PBEsol+U gives a Ba dopant on a Nb site in Cu₃Nb₂O₈ (P1̄, No. 2) (site fraction 1/4) (remark: not the ground state; doubtful) a total spin moment m_s of the cell of 1 Bohr magnetons and a largest single-site spin moment (m_max) of 0.674 Bohr magnetons.

PBEsol+D3(BJ) predicts that a Si dopant on an Al site (site 2 of 5) in Ga₃Al₅N₇P (P3m1, No. 156) (site fraction 1/15) (remark: doubtful) has a total spin moment m_s of the cell of 0.005 Bohr magnetons and a largest single-site spin moment (m_max) of 0.000 Bohr magnetons.

DFT-r2SCAN predicts that a neutral F vacancy in MnTiF6 (R-3) (32-atom cell) has a total spin moment m_s of the cell of 21 Bohr magnetons and a largest single-site spin moment (m_max) of 4.389 Bohr magnetons.

DFT-HSE06 gives a neutral Cr antisite on the Hf site (site 2 of 2) in HfMo₂CrN₄ (Pm, No. 6) (32-site supercell) a total spin moment m_s of the cell of 0.445 Bohr magnetons and a largest single-site spin moment (m_max) of 2.579 Bohr magnetons.

r2SCAN+rVV10 gives a Se dopant on a F site in K₃H₂F (Immm, No. 71) (site fraction 1/5) a total spin moment m_s of the cell of 1 Bohr magnetons and a largest single-site spin moment (m_max) of 0.645 Bohr magnetons.

DFT-r2SCAN predicts that an Au dopant on a Ge site in strontium orthogermanate (Sr₂GeO₄) (P2₁/c, No. 14) (site fraction 1/4) has a total spin moment m_s of the cell of 1 Bohr magnetons and a largest single-site spin moment (m_max) of 0.321 Bohr magnetons.

DFT (LDA) predicts that a neutral P vacancy (site 2 of 3) in ordered InP₀.₅Sb₀.₅ (Pm, No. 6) (24-site supercell) (remark: doubtful) has a total spin moment m_s of the cell of 0.226 Bohr magnetons and a largest single-site spin moment (m_max) of 0.039 Bohr magnetons.

DFT-PBEsol gives a Br dopant on an O site (site 1 of 7) in Ba₃V₄O₁₃ (C2/c, No. 15) (site fraction 1/26) a total spin moment m_s of the cell of 1 Bohr magnetons and a largest single-site spin moment (m_max) of 0.311 Bohr magnetons.

optB88-vdW gives P substituting for Pb (site 1 of 2) in Pb3O4 (Pbam) (1 in 12) (remark: doubtful) a total spin moment m_s of the cell of 0.331 Bohr magnetons and a largest single-site spin moment (m_max) of 0.067 Bohr magnetons.

DFT-r2SCAN predicts that a Se dopant on a Nb site in palmierite-type Ba₃Nb₂O₈ (R3̄m, No. 166) (site fraction 1/4) (remark: doubtful) has a total spin moment m_s of the cell of 1 Bohr magnetons.

DFT-r2SCAN gives Ir substituting for Ta in Ba3SrTa2O9 (P-3m1) (1 in 4) a total spin moment m_s of the cell of 2 Bohr magnetons.

DFT-r2SCAN gives a P dopant on an O site (site 1 of 2) in CaCu₂O₄ (Pmna, No. 53) (site fraction 1/16) a total spin moment m_s of the cell of 1 Bohr magnetons and a largest single-site spin moment (m_max) of 0.540 Bohr magnetons.

DFT-r2SCAN predicts that a neutral Ni vacancy (site 1 of 3) in CrRh2Ni5 (Pbam) (32-atom cell) (remark: doubtful: the cells may be in different spin or electronic states, so their differences needn't come from the stated change) has a total spin moment m_s of the cell of 20.18 Bohr magnetons.

DFT-PBEsol gives Mn substituting for Fe in K2FeC4O4 (Fddd) (1 in 4) a total spin moment m_s of the cell of 1 Bohr magnetons and a largest single-site spin moment (m_max) of 0.153 Bohr magnetons.

PBEsol+SOC gives Fe substituting for Sn in ilmenite CdSnO3 (R-3) (1 in 8) a total spin moment m_s of the cell of 2.079 Bohr magnetons, a largest single-site spin moment (m_max) of 1.834 Bohr magnetons and a maximum absolute local orbital moment of 0.005 Bohr magnetons.

DFT-r2SCAN gives a Mn dopant on a Fe site in BaFe₂B₂O₇ (R32, No. 155) (site fraction 1/6) (remark: not the ground state) a total spin moment m_s of the cell of 29 Bohr magnetons and a largest single-site spin moment (m_max) of 4.083 Bohr magnetons.

TPSS predicts that Sb substituting for Be in zinc-blende BeS (F-43m) (1 in 16) (remark: doubtful: the moment doesn't fit the electron count, so bands are partly filled on this k-mesh) has a total spin moment m_s of the cell of 0.778 Bohr magnetons and a largest single-site spin moment (m_max) of 0.148 Bohr magnetons.

DD-RSH-CAM predicts that a Tc dopant on a Mn site in Rb₂NaMnO₄ (P2₁/m, No. 11) (site fraction 1/4) (remark: doubtful: the run may have ended in a false, metastable or unconverged electronic or spin state) has a total spin moment m_s of the cell of 4 Bohr magnetons.

DFT-r2SCAN gives a neutral N vacancy (site 1 of 4) in ordered Sn₁.₅Si₁.₅N₄ (C2, No. 5) (28-site supercell) a total spin moment m_s of the cell of 1 Bohr magnetons and a largest single-site spin moment (m_max) of 0.137 Bohr magnetons.

SOGGA gives a neutral Ba vacancy in BaZnCl₄ (Pbcn, No. 60) (24-site supercell) a total spin moment m_s of the cell of 1.996 Bohr magnetons and a largest single-site spin moment (m_max) of 0.213 Bohr magnetons.

OFR2 predicts that an As dopant on a S site (site 2 of 2) in ordered AgInS₁.₅Te₀.₅ (C2, No. 5) (site fraction 1/12) has a total spin moment m_s of the cell of 1 Bohr magnetons and a largest single-site spin moment (m_max) of 0.220 Bohr magnetons.

DFT-r2SCAN gives a neutral H interstitial in MnAuO3 (P21/m) (30-atom cell) (remark: not the ground state) a total spin moment m_s of the cell of 25 Bohr magnetons and a largest single-site spin moment (m_max) of 3.715 Bohr magnetons.

TASK gives an Au dopant on a Mg site in magnesium cyanamide (MgCN₂) (P6₃/mmc, No. 194) (site fraction 1/18) a total spin moment m_s of the cell of 0.998 Bohr magnetons and a largest single-site spin moment (m_max) of 0.438 Bohr magnetons.

HISS gives Ag substituting for Cu (site 2 of 3) in Cu3ZnF8 (Cm) (1 in 9) (remark: doubtful: the cell isn't fully relaxed) a total spin moment m_s of the cell of 7 Bohr magnetons and a largest single-site spin moment (m_max) of 0.876 Bohr magnetons.